Calculated properties

When a neutral Si vacancy (next to 3 Ge, 4 Mo, 2 Si and 1 V) in VMo3Ge5Si3 (space group Pm) (24-atom cell) is calculated with DFT-LDA, the electronic DOS in a window of about ±0.4 eV centered on the Fermi energy is 0.478 states/eV per atom. When a neutral N vacancy (next to 4 Ti) in HfTi2N4 (space group Cmcm) (42-atom cell) is calculated with HSE, the electronic DOS in a window of about ±0.4 eV centered on the Fermi energy is 0.073 states/eV per atom. When cubic Zr2C (space group Fd-3m) is calculated with GGA-PBEsol, the electronic DOS in a window of about ±0.4 eV centered on the Fermi energy is 0.451 states/eV per atom. We ran HSE on MnFeB2 (space group Amm2) and found that its electronic DOS in a window of about ±0.4 eV centered on the Fermi energy is 0.200 states/eV per atom, its degree of spin polarisation around E_F is -5.87 % and its highest spin moment of any atom is 2.988 μ_B.